Simulation summary

Cs2Au2HfSe4 (space group C222), on the lattice of Cs2Ag2HfSe4 | LMBJ | mh* (harmonic average over directions): 0.718 m0